TiN(100) surface without adsorbates, reaction AlMe3 → AlMe2* + Me* (dissociative adsorption), surface cell area 1.16 nm² by r2SCAN+rVV10 (remark: its electronic state is in doubt) -> transition-state interatomic distance of the Al–C bond broken in the reaction 3.31 Å, lower bound on the imaginary mode frequency at the first-order saddle point 97 cm^-1
clean rhodium (111) surface, reaction AlMe2* → AlMe* + Me* (further dissociation; following AlMe3 → AlMe2* + Me*; the grafted Al is bonded to three Rh of the surface), surface cell area 0.99 nm² by r2SCAN+rVV10 (remark: r2SCAN+rVV10's magnetism here may be an artefact) -> transition-state interatomic distance of the Al–C bond broken in the reaction 2.52 Å, lower bound on the imaginary mode frequency at the first-order saddle point 66 cm^-1